crystal & system & functional & remark & stable charge state at the VBM of 4H-SiC [e] & equilibrium charge state at E_F = E_C in 4H-SiC [e] \\
\hline
V_C near SiO2/4H-SiC on the polar (0001) and (000-1) faces & in 4H-SiC at a depth of 3.8 Å from its Si-face (0001) interface with SiO2 (no. 1), 4 Si in the site's first shell & r2SCAN & one site in one model; shallow levels aren't counted & 2 & -2 \\